[DFT (PBEsol)] columbite titanium dioxide, (010) face, film 11.0 angstroms in thickness: ionization potential = 7.15 eV [measured: TiO2 (anatase, I41/amd): ionisation energy 7.3 eV (valence band maximum relative to vacuum)]